Mn substituting for Co at the coincidence interface of Si-terminated CoSi2(111) with N-terminated WC-type TaN(0001), one solute atom per 0.86 nm², matched at 7:12 surface cells, rotated by 10.9°, TaN strained by -2.2% and -2.2% / DFT (PBEsol) (remark: the same calculation in r2SCAN missed its lab check; an idealized interface, with no sites tried inside the TaN; a lower structure may exist; the clean interface may be only metastable; the conductor would break within itself first; the fracture surfaces are metastable) / solute-induced change in the work of separation per solute atom in the Rice-Wang model, solute on the CoSi₂ side after fracture (negative = embrittling) 1.35 eV
Sn→Rh substitution (Sn in place of Rh) at the Σ3 (111)[11̄0] symmetric tilt GB in CsCl-structure RhAl, one solute atom per 0.61 nm² / DFT (r2SCAN) (remark: not checked against measurements; the fracture surfaces are metastable) / free-surface minus interface segregation energy per solute atom (Rice-Wang, negative = embrittling), with the most stable site on either fracture surface -2.84 eV / ΔW_sep per unit area with the solute on its preferred fracture surface, at the most stable site -0.74 J/m² / E_seg^FS (substitutional in bulk RhAl → lowest-energy site on either fracture surface, negative = bound) -5.30 eV